DFT results

| crystal | case | functional | remark | result |
|---|---|---|---|---|
| interstitial hydrogen close to the interface of a-HfO2 on 1L MoS2 | 4.3 Å from interface 1 in a-HfO2, coordinated by 1 Hf and 1 O in the +1 charge state and by 2 Hf in the -1 charge state | HSE06+D3(BJ) | one site in one model; one charge is only metastable; its depth differs with its charge; this method missed its lab check | (+1/-1) charge transition level above the VBM of monolayer MoS2 2.80 eV; transition level below conduction band of monolayer MoS2 (+1/-1) -0.68 eV; (+1/-1) charge transition level above the a-HfO2 VBM 3.65 eV; E_C − E_t (+1/-1, a-HfO2) 1.91 eV |
| O vacancy near the interface of a-SiO2 on ML MoS2 | within a-SiO2, 1.8 Å beyond interface 1, first shell of 2 Si | HSE06+D3(BJ) | one site in one model; a metastable level; includes a wider rearrangement of the stack; not converged with the cell's size; this method missed its lab check | (+2/+1) charge transition level above the VBM of monolayer MoS2 1.42 eV; transition level below conduction band of monolayer MoS2 (+2/+1) 0.70 eV; (+2/+1) charge transition level above the a-SiO2 VBM 4.13 eV; E_C − E_t (+2/+1, a-SiO2) 3.34 eV |